Calculated properties

We ran r2SCAN+D4 on Bi$_{2}$Sb$_{2}$Te$_{3}$ (space group R$\bar{3}$m) and found that its shear modulus of elasticity is 20 GPa and its modulus of elasticity in tension is 50 GPa.
When KTbCl4 (space group P4/nbm) is calculated with r2SCAN+rVV10 (remark: 4f moments left out), the magnetic moment is 0.00 μB/atom.
When La$_{2}$Y$_{3}$Ni$_{10}$Rh$_{2}$ (space group Imm2) is calculated with DFT-PBEsol, the formation energy from the elements is -0.40 eV atom⁻¹.
We ran DFT-r2SCAN on Cu3AsS4 (space group P-43m) and found that its formation energy from the elements is -0.27 eV atom⁻¹. As measured, Cu3AsS4 (enargite, Pmn21) has a formation enthalpy of -179 kJ/mol (298.15 K).
We ran DFT-r2SCAN on Sc$_{7}$Ge$_{2}$S$_{6}$ (space group Fm$\bar{3}$m) and found that its ρ is 3.65 g cm⁻³, its signed distance to the hull of all other phases (positive above) is -20 meV/atom, its cohesion energy is 5.47 eV atom⁻¹ and its N(E$_{F}$) is 0.17 per eV per atom.
We ran DFT-r2SCAN on Nb$_{2}$MnAl$_{3}$ (space group P6$_{3}$/mmc) and found that its magnetic moment is 0.00 μB/atom.
When KLiTlGaF$_{6}$ (space group F$\bar{4}$3m) is calculated with DD-r2SCANH with spin-orbit coupling, the calculated energy band gap is 7.96 eV.
When a dilute Cu dopant in Ta$_{3}$V$_{2}$BeSi$_{3}$ (space group Pnma) is calculated with DFT-r2SCAN, the copper heat of solution is -0.28 eV, the solution enthalpy ΔH$_{sol}$ of Cu at the solid solubility limit is -0.18 eV, the misfit volume of Cu is 2.4 Å^3 and the solution enthalpy difference (at saturation minus from the element) is 0.10 eV.
When a (100) slab of Sr$_{6}$In$_{2}$NF (space group I4/mmm) is calculated with DFT-r2SCAN, the γ$_{surf}$ is 0.64 J m⁻².
When a (10$\bar{2}$) slab of MnFeCo (space group P2$_{1}$/m) is calculated with DFT-r2SCAN, the work function φ is 4.58 eV.
When Na$_{2}$YIr$_{4}$Si$_{4}$ (space group I4/mmm) (face: (0 0 1)) is calculated with DFT-r2SCAN, the relative area of the {001} form in the equilibrium morphology is 69 %.
When CdGa$_{2}$SiP$_{4}$ (space group Pmn2$_{1}$) is calculated with r2SCAN+rVV10, the calculated energy band gap is 1.68 eV.
When TiTaVCo$_{3}$Sn$_{2}$Bi (space group Cm) is calculated with DFT-PBEsol, the V/N is 16.8 Å3/atom.
When Ac5RuS4 (space group C2/m) is calculated with DFT-r2SCAN, the compression modulus is 63 GPa.
We ran DFT-r2SCAN on Y$_{4}$O$_{4}$(O$_{2}$)F$_{2}$ (space group C2/m) and found that its V/N is 13.0 Å3/atom.
We ran DFT-HSE06 on Bi$_{3}$Sb$_{3}$F$_{22}$ (space group P1) and found that its V/N is 17.8 Å3/atom.
When TiNbO4 (space group Pc) is calculated with SCAN, the formation energy from the elements is -3.07 eV atom⁻¹.
When Ge$_{7}$Si (space group P$\bar{4}$3m) is calculated with r2SCAN+rVV10, the magnetic moment is 0.00 μB/atom.
When Ca5Mg4V6O24 (space group Fddd) is calculated with DFT-HSE06, the V/N is 12.3 Å3/atom.
When TeSe$_{3}$ (space group P3$_{1}$21) is calculated with r2SCAN+rVV10, the ρ is 5.26 g cm⁻³, the signed distance to the hull of all other phases (positive above) is 33 meV/atom and the cohesion energy is 2.63 eV atom⁻¹.
When Cs$_{2}$AuH$_{2}$ (space group P4/mnc) is calculated with r2SCAN+rVV10, the interlayer sliding barrier is 0.04 meV/Å^2 and the sliding barrier ΔE$_{slide}$ (larger value if there are two inequivalent gaps) is 0.04 meV/Å^2.
We ran DFT-PBEsol on CsLuSc2Zr2N6 (space group P-3m1) and found that its ρ is 6.84 g cm⁻³ and its signed distance to the hull of all other phases (positive above) is 54 meV/atom.
We ran r2SCAN+rVV10 on a (001) slab of Ta$_{3}$Te$_{2}$ (space group I4/mmm) and found that its work function φ is 3.77 eV.
We ran DFT-r2SCAN on Nb$_{4}$Co$_{3}$NiSn$_{4}$ (space group P$\bar{4}$3m) and found that its magnetic moment is 0.00 μB/atom.